Computed values

When the (10-10) surface of V5Cr [P63/mmc] (8.5 Å film) is calculated with r²SCAN+rVV10, the work function is 4.40 eV.
When Ni₂RhIr(100) [#119] (7.2 Å thick) is calculated with MS1, the work function is 5.15 eV.